DFT results

Crystal & Case & Method & Remark & Result \\
\hline
an isolated pair of neutral N and Zr atoms & lowest electronic state found, head-on collision, by centre-of-mass energy & scalar-relativistic MP2 & not checked against measurements; less sure, as one determinant describes the pair poorly & internuclear separation at closest approach for E = 100 eV 0.826 Å \\
O–V pair (neutral atoms, isolated) & lowest-energy state found, zero impact parameter, as a function of c.m. collision energy & scalar-relativistic MP2 & not checked against measurements & internuclear separation at closest approach for E = 1 eV 1.178 Å; internuclear separation at closest approach for E = 3 eV 1.145 Å; internuclear separation at closest approach for E = 10 eV 1.058 Å; internuclear separation at closest approach for E = 30 eV 0.915 Å; internuclear separation at closest approach for E = 100 eV 0.725 Å; internuclear separation at closest approach for E = 300 eV 0.554 Å \\